Computed values

According to PBE0-D3(BJ), the gas-phase reaction InBr3(CO) → InBr3 + CO has a reactant In-C distance to the leaving group of 2.613 Å, a total Wiberg-Mayer bond order to the leaving ligand of 0.32, a relaxed force constant of the bond that breaks of 19 N/m, a Bader charge of the leaving ligand in the reactant of 0.05 e and a D_e to unrelaxed fragments of 36 kJ/mol.